First-principles data

Formula & Symmetry & Case & Theory & Remark & Result \\
\hline
RuCo4Ni2 & I4mm & - & PBEsol & - & D(E) averaged from about 0.2 eV below to about 0.2 eV above EF 1.263 states/eV per atom; spin polarisation near the Fermi level -46.51 %; largest on-site spin moment 1.720 Bohr magnetons \\
BaSr2Ca3 & P4/mmm & (110) face, 9.7 Å film & HSE06 & - & D(E) averaged from about 0.2 eV below to about 0.2 eV above EF 1.249 states/eV per atom \\
Ta3Al2 & P4/mbm & (100) surface, 17.3 Å film & WC & - & D(E) averaged from about 0.2 eV below to about 0.2 eV above EF 0.541 states/eV per atom \\
ordered Ta0.5Nb0.5Mo & Cmm2 & - & rev-vdW-DF2 & - & D(E) averaged from about 0.2 eV below to about 0.2 eV above EF 0.679 states/eV per atom; average vF 5.948 10⁵ m/s \\
Ca4Ga2Al & R-3m & - & v2-sregTM & - & D(E) averaged from about 0.2 eV below to about 0.2 eV above EF 0.534 states/eV per atom \\
RhAg3Zn4 & P4/mmm & (110) surface, 10.8 Å film & r2SCAN & doubtful & D(E) averaged from about 0.2 eV below to about 0.2 eV above EF 0.319 states/eV per atom \\
Ni3Cu2Ga & Cmmm & - & r2SCAN & - & D(E) averaged from about 0.2 eV below to about 0.2 eV above EF 0.546 states/eV per atom \\
NbCuAl & I4mm & (110) face, 12.2 Å film & r2SCAN & - & D(E) averaged from about 0.2 eV below to about 0.2 eV above EF 0.483 states/eV per atom \\
Au6CuIn2 & P4_2/mnm & (001) face, 8.0 Å film & r2SCAN & doubtful & D(E) averaged from about 0.2 eV below to about 0.2 eV above EF 0.409 states/eV per atom \\
Ba9Ga4 & I4/m & (101) face, 10.4 Å film & HSE06 & - & D(E) averaged from about 0.2 eV below to about 0.2 eV above EF 0.701 states/eV per atom \\
InAuSb2 & P3m1 & (11-20) face, 4.3 Å film & PBEsol & - & D(E) averaged from about 0.2 eV below to about 0.2 eV above EF 0.765 states/eV per atom \\
NpS2 & P4/nmm & - & HSE06 & - & D(E) averaged from about 0.2 eV below to about 0.2 eV above EF 0.262 states/eV per atom; spin polarisation near the Fermi level 45.54 %; largest on-site spin moment 3.515 Bohr magnetons \\
ThCr2Si2-type SrCo2Si2 & I4/mmm & (100) face, 3.9 Å film & r2SCAN & - & D(E) averaged from about 0.2 eV below to about 0.2 eV above EF 1.068 states/eV per atom \\
Ba3Mg2 & P4/mmm & - & PBEsol & - & D(E) averaged from about 0.2 eV below to about 0.2 eV above EF 1.102 states/eV per atom \\
TaPd3 & P6_3/mmc & (10-11) face, 13.2 Å film & r2SCAN & - & D(E) averaged from about 0.2 eV below to about 0.2 eV above EF 0.468 states/eV per atom \\
BaZn2InSn & P4/nmm & - & rVV10 & - & D(E) averaged from about 0.2 eV below to about 0.2 eV above EF 0.361 states/eV per atom \\